BaCu2O4 (I4_1/a)
functional: r2SCAN
B0: 115 GPa